DFT results

r2SCAN run on Ba2Ir3RhGa10 (Cm) (remark: doubtful: the cell and its end members may not have kept one structure) finished: formation energy referenced to the Immm phases of BaIr2Ga5 and BaRh2Ga5 = -0.178 meV atom⁻¹